Simulation summary

[PBE+D3(BJ)] Hf3Se5Te in P3m1, neutral Hf vacancy (site 1 of 3), 36-atom cell: density of states within about 0.4 eV of the Fermi level = 0.206 states/eV per atom